- KCu2H3Se2O10(11-2) surface (C2/m), terminated by half a layer of O over O (out of HO2), KSe (out of KCuHSe2O2), O (out of HO2), half a layer of O and Cu, from the bulk band edges: DFT (r2SCAN) VBM depth below vacuum 6.57 eV
- monoclinic As2Te3, substitutional Sn impurity at the As site (Sn(As)), Wyck. 4i, x/a = 0.29, y/b = 0, z/c = 0.86: DD-RSH-CAM charge-state transition level (1+/0) referenced to the VBM 0.35 eV, donor ionization energy (1+/0) 0.27 eV, acceptor ionization energy (0/1-) 0.39 eV, charge-state transition level (0/1-) under the CBM 0.24 eV
- Y3Mg3RhCuZn (P-6), (10-10) surface, ending in half a plane of Mg over MgCu: DFT (r2SCAN) work function 3.35 eV
- m-ZrO2, C–Sc defect pair (C(O)–Sc(Zr)): hybrid DFT (HSE06) (remark: C_O(+6) may not be converged) E_bind for C(O) (q = +6) + Sc(Zr) (q = -1) -> (C(O)-Sc(Zr)) (q = +5) (> 0 is attractive) 1.71 eV
- TlCd(NO2)3 (R3), substitutional Cl impurity at the O site (Cl(O)), site multiplicity 9, Wyckoff letter b, coordinates 0.0, 0.77, 0.29: r2SCAN with HSE06 band edges charge-state transition level (1+/0) referenced to the VBM 1.09 eV, donor ionization energy (1+/0) 2.76 eV, acceptor ionization energy (0/1-) 2.13 eV, charge-state transition level (0/1-) under the CBM 1.72 eV
- Ag2TiF6 (P4_2/mnm), substitutional Al impurity at the Ti site (Al(Ti)): r2SCAN with HSE06 band edges (remark: further charges may be stable) unpaired electron number in the q = 0 state 1, unpaired electron number in the q = -1 state 0.00
- half-Heusler ScAuSn, substitutional Ba impurity at the Au site (Ba(Au)), optimal growth conditions for forming the defect: r2SCAN with HSE06 band edges ΔE_f(q = +1) with the Fermi energy at the VBM 6.32 eV, ΔE_f(q = 0) with the Fermi energy at the VBM 6.41 eV
- Zr2Sn(100) surface (Pnma), terminated by Zr over Zr and Sn: DFT (r2SCAN) surface energy per unit area 1.68 J m-2